[rev-vdW-DF2//r2SCAN+rVV10] Si₀.₅Ge₀.₅(001)-(2×1) at the Si in-plane lattice parameter (ε = −2.0%), otherwise clean, reaction SnH2* → SnH* + H* (decomposition of an adsorbed fragment; the group's H moves to a surface Si atom that is two bonds from its site) bridging the two atoms of one dimer (Si and Si), 2.36 nm² supercell (remark: r2SCAN+rVV10 missed its lab check on barriers; may be too high, as neighbouring dimers tilt alike at a saddle; may include a dimer's change of tilt; one random arrangement of the alloy): forward reaction barrier, Ea,fwd = 0.31 eV, reverse barrier = 1.04 eV
[ωB97M-V//r2SCAN+rVV10 with a CCSD(T) cluster correction] amorphous SiO₂ film surface carrying 4.1 fluorine atoms per nm², ligand transfer F* + HCOOH → HCOO* + HF, which hands HCOO to a top Si atom (originally bonded to 3 O and 1 F), 1.45 nm² supercell (remark: r2SCAN+rVV10 missed its lab check on barriers; one patch of a glass that a learned potential made; the surface is metastable, as it has a lower form): activation energy from the adsorbed state = 1.25 eV, transition-state energy relative to the separated reactants = 0.66 eV, reverse activation barrier relative to the adsorbed products = 0.60 eV, overall activation energy with desorption included, taken as the largest climb from any state to a later one = 1.25 eV